Simulation summary

transition-state theory on optB88-vdW//r2SCAN+rVV10 predicts that the reaction Ru(acac)2(CO)2 → Ru(acac)2(CO)* + CO (Ru(acac)2(CO)2 = bis(acetylacetonato)dicarbonylruthenium) at a full inhibitor layer of acetic acid (bound by AcOH + OH* → C2H3O2* + H2O; 3.4 per nm²) on amorphous SiO$_2$ surface with an OH density of 4.1 nm⁻² (1.45 nm² cell, gas at 10 Pa) (remark: not checked against measurements; an unconfirmed saddle; crowded by its periodic images; one patch of a glass that a learned potential made; the separated products may be too high; the slab has a lower form; with estimated vibrations) has a log10 of the net rate per site in s⁻¹, ignoring competing reactions (150 °C) of -14.4, a log10 of the net rate per site in s⁻¹, ignoring competing reactions (250 °C) of -11.5 and a log10 of the net rate per site in s⁻¹, ignoring competing reactions (350 °C) of -10.2.